DFT results

orthorhombic Pd-Pb compound PdPb₄(110) slab (Ccce), 11.8 Å thick film by DFT (PBEsol) -> surface energy 0.58 J/m2
4H-ZnSe(10-10) slab, 10.4 Å thick film by PET-OMat-S (machine-learned potential) -> surface energy 0.38 J/m2; vs experimental value: ZnSe (F-43m): surface energy 0.6 J/m² ((110) face, fracture energy, fracture experiments)
orthorhombic PbSnOF₂(100) slab (Pmmn), 8.0 Å thick film by DFT (PBEsol) -> surface energy 0.29 J/m2
TiN (titanium nitride), (001) surface plane, 4.2 Å thick film by DFT (PBEsol) -> surface energy 1.58 J/m2
ThTl3 (Pm-3m), (111) surface, 11.0 Å film by optB86b-vdW (remark: doubtful: it includes the strain energy of another functional's geometry) -> surface energy 0.86 J/m2
cubic VC(001) slab, 14.4 Å thick film by revPBE (remark: doubtful: it includes the strain energy of another functional's geometry) -> surface energy 0.97 J/m2; vs experimental value: VC (Fm-3m): mean surface energy 1.35 J/m²
scheelite ZrGeO₄(001) slab, 5.3 Å thick film by DFT (PBE) -> surface energy 0.85 J/m2
WMo (Cmmm), (100) surface, 6.3 Å film by PET-MAD-S 1.6 (machine-learned potential) -> surface energy 3.80 J/m2